First-principles data

| Compound | System | Method | Seebeck coefficient at 300 K and a carrier concentration of 1e+18 cm⁻³ [μV/K] | Seebeck coefficient at 300 K and a carrier concentration of 1e+19 cm⁻³ [μV/K] | Seebeck coefficient at 300 K and a carrier concentration of 1e+20 cm⁻³ [μV/K] | Seebeck coefficient at 300 K and a carrier concentration of 1e+21 cm⁻³ [μV/K] |
|---|---|---|---|---|---|---|
| tetragonal LaNbO4 | hole transport | HSE06 + SOC | 772 | 574 | 376 | 181 |